Relaxed structures from a DFT study of a free-standing (111) film of 6 cation layers cut from polar orthorhombic (Pca21) Hf0.5Zr0.5O2; polar axis c, Hf and Zr in alternate planes, with 1 × (OH⁻ added on the positive face and H⁺ added on the negative face), doped with 1 Ti for Hf per 45 Å² cell

They can include metastable forms, forms that only their symmetry keeps from distorting, and reference structures, such as a clean host or a free molecule. Many lattices were held, and may come from another functional. Learned potentials proposed many of the starting structures, and made any amorphous part.

A film (2 H, 11 Hf, 49 O, 1 Ti and 12 Zr atoms), relaxed in r2SCAN+rVV10:
75
Lattice="7.1419 0 0 3.5415 6.3552 0 0 0 32.7" pbc="T T F"
H 5.727 5.325 6.994
O 5.725 4.575 7.598
O 0.754 0.323 8.057
O 8.712 5.695 8.101
O 3.663 2.514 8.257
Zr 3.61 4.874 8.734
Hf 5.247 1.268 9.019
Zr 1.839 1.706 9.009
O 6.873 2.575 9.007
Hf 7.182 4.626 9.127
O 3.369 0.282 9.65
O 9.084 3.722 9.791
O 5.046 4.667 10.097
O 6.367 0.023 10.266
O 4.633 2.043 10.915
O 1.59 1.408 11.036
O 7.244 4.606 11.309
Zr 3.484 0.436 11.796
Zr 5.345 3.681 11.897
Hf 8.817 3.348 11.955
Hf 7.174 0.212 12.088
O 3.328 4.484 12.206
O 6.965 2.275 12.588
O 5.457 5.755 12.779
O 5.171 0.194 12.89
O 2.86 2.017 13.14
O 8.172 4.058 13.888
O 5.154 3.415 14.002
O 7.25 0.271 14.322
Zr 7.028 2.449 14.726
Zr 8.916 5.692 14.834
Hf 5.226 5.346 14.922
Hf 3.584 2.242 15.028
O 3.362 0.14 15.058
O 3.37 4.287 15.553
O 5.441 1.418 15.708
O 1.593 2.189 15.819
O 6.421 4.038 16.096
O 8.708 5.443 16.945
O 4.614 6.061 16.854
O 3.657 2.279 17.27
Zr 3.439 4.464 17.69
Zr 1.779 1.364 17.781
Hf 5.237 1.006 17.858
O 6.917 2.15 17.989
Hf 7.135 4.259 17.974
O 6.92 6.303 18.503
O 8.984 3.442 18.654
O 5.15 4.186 18.763
O 9.996 6.067 19.037
O 4.645 1.691 19.805
O 1.598 1.126 19.913
O 7.206 4.301 20.219
Zr 3.451 0.128 20.622
Zr 5.334 3.362 20.731
Hf 8.771 3.046 20.846
O 3.324 4.164 20.912
Hf 3.562 6.297 20.914
O 6.917 1.952 21.477
O 5.382 5.465 21.569
O 8.728 6.14 21.698
O 2.919 1.73 21.998
O 5.16 3.253 22.818
O 8.17 3.722 22.767
O 3.696 6.336 23.197
Ti 5.139 5.003 23.568
Zr 8.887 5.46 23.611
Zr 6.996 2.136 23.68
Hf 3.397 2.092 23.884
O 6.676 5.971 23.881
O 3.309 4.153 24.324
O 5.184 1.101 24.36
O 1.561 1.895 24.666
O 6.127 3.685 24.963
H 6.578 4.094 25.706

A film (2 H, 11 Hf, 49 O, 1 Ti and 12 Zr atoms), relaxed in r2SCAN+rVV10:
75
Lattice="7.1419 0 0 3.5415 6.3552 0 0 0 32.8" pbc="T T F"
H 5.769 5.332 7.002
O 5.766 4.584 7.608
O 0.793 0.331 8.066
O 8.754 5.701 8.108
O 3.706 2.52 8.264
Zr 3.654 4.882 8.744
Hf 5.289 1.273 9.027
Zr 1.882 1.713 9.016
O 6.914 2.582 9.016
Hf 7.225 4.633 9.136
O 3.411 0.288 9.659
O 9.127 3.728 9.798
O 5.087 4.676 10.108
O 6.406 0.028 10.275
O 4.674 2.049 10.923
O 1.632 1.413 11.043
O 7.287 4.611 11.317
Zr 3.526 0.441 11.805
Zr 5.388 3.685 11.905
Hf 8.859 3.353 11.962
Hf 7.218 0.216 12.095
O 3.369 4.488 12.217
O 7.008 2.278 12.594
O 5.5 5.758 12.786
O 5.214 0.2 12.898
O 2.899 2.019 13.149
O 8.213 4.062 13.895
O 5.198 3.415 14.009
O 0.154 0.274 14.328
Zr 7.075 2.451 14.734
Zr 8.963 5.694 14.84
Hf 5.271 5.348 14.929
Hf 3.628 2.242 15.035
O 3.406 0.141 15.066
O 3.416 4.288 15.555
O 5.488 1.417 15.717
O 1.637 2.196 15.832
O 6.461 4.035 16.104
O 8.753 5.438 16.948
O 4.655 6.066 16.859
O 3.704 2.276 17.274
Zr 3.488 4.462 17.69
Zr 1.829 1.364 17.797
Hf 5.28 1.002 17.863
O 6.961 2.146 18.007
Hf 7.187 4.251 17.976
O 6.966 6.293 18.502
O 9.039 3.44 18.667
O 5.194 4.188 18.766
O 10.038 6.057 19.039
O 4.669 1.686 19.812
O 1.662 1.132 19.929
O 7.263 4.293 20.217
Zr 3.504 0.096 20.623
Zr 5.388 3.349 20.726
Hf 8.819 3.051 20.877
Hf 3.607 6.289 20.911
O 3.372 4.149 20.957
O 6.972 1.957 21.439
O 5.428 5.447 21.573
O 8.77 6.13 21.696
O 2.931 1.679 22.064
O 5.209 3.141 22.788
O 8.16 3.734 22.802
O 0.159 0.05 23.142
Zr 7.009 2.12 23.612
Hf 5.091 4.899 23.684
Zr 8.959 5.464 23.667
Ti 3.342 1.578 23.845
O 6.832 6.051 23.899
O 5.264 1.121 24.417
O 3.324 4.316 24.479
O 1.734 1.779 24.58
O 6.345 3.704 25.035
H 5.915 3.304 25.798

A film (2 H, 11 Hf, 49 O, 1 Ti and 12 Zr atoms), relaxed in r2SCAN+rVV10:
75
Lattice="7.1419 0 0 3.5415 6.3552 0 0 0 32.7" pbc="T T F"
H 5.731 5.366 6.98
O 5.728 4.616 7.585
O 0.764 0.365 8.034
O 8.715 5.736 8.084
O 3.667 2.557 8.241
Zr 3.618 4.918 8.715
Hf 5.252 1.312 9.001
Zr 1.844 1.749 8.991
O 6.881 2.616 8.983
Hf 7.187 4.667 9.112
O 3.374 0.324 9.634
O 9.089 3.766 9.776
O 5.048 4.708 10.085
O 6.375 0.061 10.24
O 4.647 2.086 10.894
O 1.593 1.454 11.017
O 7.243 4.642 11.294
Zr 3.49 0.477 11.778
Hf 8.819 3.391 11.934
Zr 5.344 3.725 11.889
Hf 7.177 0.252 12.063
O 3.332 4.524 12.195
O 6.968 2.311 12.573
O 5.458 5.805 12.758
O 5.176 0.232 12.86
O 2.887 2.067 13.108
O 8.166 4.092 13.872
O 5.193 3.484 14.014
O 7.253 0.306 14.294
Zr 7.034 2.476 14.704
Zr 8.921 5.718 14.814
Hf 5.227 5.406 14.918
O 3.369 0.171 15.025
Hf 3.587 2.278 15.001
O 3.376 4.307 15.522
O 5.44 1.471 15.674
O 1.598 2.2 15.754
O 6.467 4.112 16.173
O 4.558 6.11 16.807
O 8.726 5.481 16.884
O 3.624 2.295 17.244
Zr 1.742 1.396 17.731
Zr 3.396 4.488 17.653
Hf 5.208 1.007 17.801
O 6.879 2.22 17.95
Ti 7.059 4.225 17.926
O 6.912 6.24 18.408
O 8.887 3.499 18.549
O 5.188 4.193 18.658
O 10.001 6.107 18.971
O 4.61 1.688 19.729
O 1.601 1.139 19.831
O 7.183 4.302 20.146
Zr 3.438 0.105 20.518
Zr 5.34 3.353 20.636
Hf 8.753 3.062 20.769
O 3.326 4.16 20.781
Hf 3.549 6.305 20.844
O 6.915 1.956 21.375
O 5.373 5.46 21.503
O 8.711 6.14 21.611
O 2.875 1.723 21.922
O 5.132 3.169 22.736
O 8.132 3.741 22.688
O 0.085 0.004 23.094
Zr 6.999 2.113 23.591
Hf 5.112 4.992 23.581
Zr 8.847 5.482 23.552
Hf 3.409 1.993 23.806
O 6.812 6.096 23.863
O 3.271 4.131 24.294
O 5.26 1.135 24.352
O 1.555 1.823 24.578
O 6.225 3.696 24.936
H 6.693 3.989 25.72

A film (2 H, 11 Hf, 49 O, 1 Ti and 12 Zr atoms), relaxed in r2SCAN+rVV10:
75
Lattice="7.1419 0 0 3.5415 6.3552 0 0 0 32.7" pbc="T T F"
H 5.757 5.356 6.978
O 5.752 4.606 7.583
O 0.786 0.358 8.028
O 8.734 5.733 8.085
O 3.687 2.546 8.24
Zr 3.638 4.915 8.713
Hf 5.265 1.304 9.001
Zr 1.863 1.74 8.99
O 6.897 2.607 8.993
Hf 7.207 4.659 9.115
O 3.393 0.315 9.639
O 9.107 3.758 9.77
O 5.07 4.703 10.079
O 6.403 0.058 10.237
O 4.655 2.076 10.898
O 1.615 1.442 11.016
O 7.267 4.639 11.3
Zr 3.505 0.471 11.786
Hf 8.844 3.379 11.935
Zr 5.366 3.711 11.88
Hf 7.199 0.246 12.058
O 3.35 4.519 12.184
O 6.99 2.307 12.569
O 5.474 5.789 12.759
O 5.207 0.226 12.852
O 2.877 2.048 13.126
O 8.226 4.073 13.878
O 5.171 3.457 13.973
O 7.277 0.308 14.317
Zr 7.044 2.481 14.705
Zr 8.944 5.73 14.796
Hf 5.261 5.392 14.894
O 3.403 0.164 14.986
Hf 3.585 2.274 15.03
O 3.447 4.334 15.573
O 5.444 1.472 15.676
O 1.6 2.223 15.834
O 6.441 4.069 16.043
O 8.754 5.479 16.874
O 4.728 6.184 16.896
O 3.586 2.218 17.244
Ti 1.734 1.406 17.687
Zr 3.453 4.473 17.684
Hf 5.239 1.026 17.81
O 7.018 2.094 17.895
Zr 7.189 4.272 17.913
O 6.985 6.294 18.455
O 9.021 3.441 18.592
O 5.181 4.131 18.67
O 9.975 6.047 18.98
O 1.624 1.123 19.737
O 4.7 1.699 19.747
O 7.229 4.289 20.155
Zr 3.476 0.131 20.52
Zr 5.377 3.356 20.672
Hf 8.808 3.03 20.751
O 3.367 4.162 20.84
Hf 3.586 6.305 20.824
O 6.981 1.949 21.38
O 5.416 5.471 21.496
O 8.75 6.152 21.61
O 2.907 1.716 21.904
O 5.181 3.164 22.748
O 8.177 3.735 22.689
O 0.128 0.002 23.093
Zr 8.891 5.476 23.538
Zr 7.053 2.111 23.595
Hf 5.155 4.998 23.581
Hf 3.458 1.991 23.802
O 6.855 6.101 23.851
O 3.32 4.125 24.292
O 5.303 1.136 24.352
O 1.61 1.814 24.578
O 6.277 3.702 24.935
H 6.74 3.995 25.722

A film (2 H, 11 Hf, 49 O, 1 Ti and 12 Zr atoms), relaxed in r2SCAN+rVV10:
75
Lattice="7.1419 0 0 3.5415 6.3552 0 0 0 32.7" pbc="T T F"
H 5.753 5.358 6.976
O 5.748 4.61 7.583
O 0.777 0.359 8.037
O 8.734 5.731 8.083
O 3.685 2.548 8.241
Zr 3.633 4.912 8.714
Hf 5.267 1.303 8.999
Zr 1.861 1.741 8.995
O 6.895 2.609 8.992
Hf 7.205 4.66 9.113
O 3.391 0.317 9.635
O 9.106 3.758 9.772
O 5.068 4.701 10.078
O 6.39 0.056 10.245
O 4.657 2.076 10.896
O 1.613 1.444 11.021
O 7.266 4.64 11.294
Zr 3.507 0.472 11.783
Hf 8.842 3.384 11.943
Zr 5.367 3.714 11.876
Hf 7.194 0.246 12.065
O 3.352 4.518 12.186
O 6.987 2.308 12.57
O 5.477 5.787 12.756
O 5.195 0.232 12.873
O 2.886 2.052 13.126
O 8.198 4.093 13.872
O 5.177 3.446 13.985
O 7.276 0.301 14.301
Zr 7.058 2.477 14.703
Zr 8.935 5.738 14.827
Hf 5.247 5.378 14.888
O 3.376 0.173 15.026
Hf 3.628 2.267 15.018
O 3.381 4.313 15.544
O 5.47 1.452 15.687
O 1.626 2.225 15.812
O 6.47 4.075 16.053
O 4.646 6.081 16.818
O 8.74 5.561 16.932
O 3.745 2.272 17.26
Zr 1.847 1.37 17.727
Zr 3.439 4.517 17.659
Ti 5.295 1.063 17.823
O 6.808 2.13 17.929
Hf 7.138 4.314 17.921
O 6.938 6.332 18.435
O 8.958 3.442 18.554
O 5.156 4.266 18.729
O 9.945 6.125 18.973
O 4.677 1.714 19.686
O 1.604 1.149 19.835
O 7.224 4.324 20.149
Zr 3.481 0.155 20.53
Zr 5.35 3.369 20.646
Hf 8.782 3.07 20.784
O 3.337 4.194 20.819
Hf 3.57 6.328 20.829
O 6.946 1.982 21.388
O 5.408 5.49 21.507
O 8.735 6.184 21.624
O 2.934 1.755 21.91
O 5.162 3.196 22.747
O 8.169 3.766 22.694
O 0.113 0.032 23.094
Zr 7.032 2.141 23.597
Hf 5.147 5.03 23.577
Zr 8.883 5.509 23.557
Hf 3.454 2.026 23.811
O 6.849 6.13 23.862
O 3.307 4.16 24.301
O 5.296 1.165 24.367
O 1.596 1.847 24.57
O 6.264 3.731 24.935
H 6.724 4.023 25.724

A film (2 H, 11 Hf, 49 O, 1 Ti and 12 Zr atoms), relaxed in r2SCAN+rVV10:
75
Lattice="7.1419 0 0 3.5415 6.3552 0 0 0 32.7" pbc="T T F"
H 5.598 5.556 7.009
O 5.561 4.732 7.512
O 8.81 5.778 7.985
O 0.992 0.618 8.156
O 3.642 2.507 8.195
Zr 3.597 4.984 8.689
Hf 5.219 1.345 8.951
Ti 2.051 1.729 9.03
O 6.685 2.718 8.967
Zr 7.176 4.646 9.005
O 3.385 0.327 9.565
O 9.106 3.705 9.655
O 5.003 4.772 10.062
O 6.361 0.053 10.167
O 1.62 1.441 10.903
O 4.595 2.092 10.851
O 7.272 4.643 11.192
Zr 3.5 0.461 11.718
Hf 8.835 3.37 11.833
Zr 5.372 3.71 11.796
Hf 7.211 0.231 11.974
O 3.331 4.512 12.127
O 6.99 2.295 12.462
O 5.481 5.772 12.684
O 5.197 0.23 12.784
O 2.842 2.033 13.051
O 8.17 4.088 13.773
O 5.174 3.428 13.889
O 7.279 0.297 14.207
Zr 7.054 2.467 14.61
Zr 8.944 5.71 14.719
Hf 5.249 5.364 14.819
Hf 3.605 2.26 14.921
O 3.384 0.16 14.952
O 3.392 4.308 15.437
O 5.467 1.434 15.597
O 1.612 2.219 15.716
O 6.433 4.052 15.991
O 4.629 6.083 16.743
O 8.73 5.456 16.83
O 3.682 2.3 17.155
Zr 3.462 4.482 17.577
Hf 5.26 1.023 17.741
Zr 1.803 1.385 17.672
O 6.939 2.168 17.885
Hf 7.16 4.275 17.865
O 6.944 6.322 18.383
O 9.012 3.459 18.549
O 5.169 4.209 18.657
O 10.008 6.079 18.925
O 4.662 1.715 19.687
O 1.622 1.138 19.797
O 7.23 4.322 20.102
Zr 3.475 0.147 20.503
Zr 5.365 3.371 20.62
Hf 8.796 3.065 20.744
O 3.353 4.185 20.823
Hf 3.58 6.315 20.795
O 6.953 1.975 21.344
O 5.417 5.479 21.474
O 8.741 6.175 21.583
O 2.918 1.738 21.891
O 5.17 3.183 22.717
O 8.163 3.761 22.658
O 0.122 0.023 23.059
Zr 8.888 5.498 23.518
Zr 7.038 2.13 23.561
Hf 5.15 5.014 23.55
Hf 3.454 2.012 23.783
O 6.851 6.117 23.831
O 5.301 1.15 24.329
O 3.31 4.15 24.269
O 1.598 1.841 24.545
O 6.265 3.716 24.907
H 6.732 4.009 25.691

A film (2 H, 11 Hf, 49 O, 1 Ti and 12 Zr atoms), relaxed in r2SCAN+rVV10:
75
Lattice="7.1419 0 0 3.5415 6.3552 0 0 0 32.9" pbc="T T F"
H 5.721 5.265 7
O 6.388 4.688 7.375
O 3.555 2.216 8.176
O 0.813 0.098 8.252
O 8.847 5.791 8.307
Zr 5.142 1.392 9.049
O 6.924 2.519 9.034
Zr 1.835 1.663 9.082
Hf 7.207 4.619 9.131
Ti 3.392 5.245 9.2
O 3.353 0.232 9.8
O 9.131 3.719 9.859
O 5 4.535 10.005
O 6.394 0.104 10.446
O 4.59 2.065 11.014
O 1.595 1.425 11.146
O 7.225 4.6 11.4
Zr 3.497 0.446 11.895
Zr 5.331 3.723 11.931
Hf 8.823 3.374 12.023
Hf 7.219 0.281 12.281
O 3.339 4.529 12.255
O 6.962 2.317 12.691
O 5.463 5.773 12.874
O 5.186 0.222 12.999
O 2.847 2.048 13.24
O 8.188 4.093 13.984
O 5.152 3.447 14.082
O 7.267 0.306 14.438
Zr 7.031 2.501 14.825
Zr 8.912 5.72 14.939
Hf 5.236 5.361 15.026
Hf 3.586 2.277 15.113
O 3.364 0.169 15.155
O 3.378 4.319 15.65
O 5.446 1.452 15.803
O 1.596 2.229 15.921
O 6.427 4.069 16.196
O 8.714 5.47 17.045
O 4.623 6.087 16.955
O 3.665 2.312 17.365
Zr 3.45 4.493 17.788
Hf 5.243 1.04 17.95
Zr 1.789 1.397 17.875
O 6.924 2.182 18.088
Hf 7.148 4.288 18.081
O 6.93 6.336 18.593
O 8.997 3.472 18.761
O 5.157 4.217 18.867
O 9.995 6.094 19.134
O 4.649 1.729 19.898
O 1.607 1.152 20.005
O 7.215 4.335 20.312
Zr 3.459 0.162 20.711
Zr 5.351 3.383 20.834
Hf 8.782 3.077 20.954
O 3.339 4.198 21.034
Hf 3.566 6.329 21.003
O 6.938 1.988 21.556
O 5.403 5.491 21.683
O 8.726 6.188 21.791
O 2.904 1.751 22.1
O 5.155 3.195 22.928
O 8.147 3.773 22.869
O 0.107 0.037 23.268
Zr 8.873 5.511 23.725
Zr 7.023 2.143 23.775
Hf 5.134 5.028 23.759
Hf 3.439 2.025 23.993
O 6.835 6.13 24.042
O 5.286 1.163 24.542
O 3.295 4.162 24.475
O 1.584 1.854 24.757
O 6.248 3.73 25.117
H 6.716 4.026 25.9
